{"formula": "CH4N2O", "sg": "P21212", "xc": "HSE06+D3(BJ)", "calculated minimum direct energy gap [eV]": 6.948, "directional harmonic mean hole mass ⟨1/mh*⟩⁻¹ [m0]": 2.836}
{"formula": "WCo4NiSi9", "sg": "R3m", "case": "-1.2% strain applied along the [1-100] axis", "xc": "MACE-MPA-0 (machine-learned potential)", "energy difference ΔE with respect to the unstrained lattice [meV/atom]": 1.094, "uniaxial normal stress (compression negative) [GPa]": -2.199}
{"formula": "SrRuFeO6", "sg": "P312", "xc": "HLE16", "calculated energy band gap [eV]": 0.4}
{"formula": "Al3Mo2Cu", "sg": "P4/mmm", "case": "under biaxial strain of -2% in the (001) plane", "xc": "r2SCAN", "lattice strain Δd/d0 of the (001) planes [%]": 1.532}